formula	method	remark	interfacial work of separation [J m-2]
AgCuS(010) covered by SrPd<sub>2</sub>(100)	r²SCAN+rVV10	this method failed a lab check: work of separation	2.19
HfSe<sub>3</sub>(001) covered by ZrNi<sub>3</sub>(0001)	r²SCAN+rVV10	this method failed a lab check: work of separation	1.87